La₂CuIn (Fm3̄m) by r2SCAN meta-GGA → site-resolved magnetic moment (La) 0.06 μB
MnPd₆Au (P4/mmm) by r2SCAN meta-GGA → electronic density of states at the Fermi level N(EF) 0.88 per eV per atom
CaMgZn₂O₄ (I4̄2m) by r2SCAN meta-GGA → magnitude of e²qQ/h at the Mg site 2.91 MHz, position of the highest-frequency peak in the magnesium NQR spectrum 0.872 MHz, Vzz(Zn) 4.75 ×10²¹ V/m², asymmetry parameter of the electric field gradient at Zn 0.00, magnitude of e²qQ/h at the Zn site 14.0 MHz, position of the highest-frequency peak in the zinc NQR spectrum 4.20 MHz
CeOs2B2 (Fddd) by r2SCAN meta-GGA → unscreened free-electron (Drude) plasma energy 2.50 eV, smallest principal Drude plasma energy ħω_p 1.94 eV, ħω of the lowest plasmon 17.61 eV, total solar absorptance of an opaque surface 48 %, daylight transmittance of a 10 nm film 22 %, hyperbolic bandwidth 0.00 eV
C15 LaRu2 (Fd-3m) by r2SCAN meta-GGA → mean net atomic charge of La from Bader analysis 1.30 e, mean net atomic charge of Ru from Bader analysis -0.65 e
LaGeSe₃ (P2₁/c) by r2SCAN+rVV10 → V/N 27 Å3/atom
Nb₅PdAu₄ (P4/mmm) by r2SCAN meta-GGA → Nb 4d orbital occupancy per atom 4.3, occupied Nb 4d band centre relative to EF -2.24 eV, Pd 4d orbital occupancy per atom 9.1, occupied Pd 4d band centre relative to EF -3.75 eV, Au 5d orbital occupancy per atom 9.5, occupied Au 5d band centre relative to EF -5.44 eV
CaCl₂·4H₂O (P1̄) by r2SCAN+rVV10 → B0 32 GPa